## rocksalt MgO/CaO (111) superlattice, alternating layers 2 and 2 cation planes thick, mechanically free
r2SCAN+rVV10 results
remark: not checked against measurements
energy relative to 0.5 rock-salt MgO + 0.5 rock-salt CaO: 192.6 meV per formula unit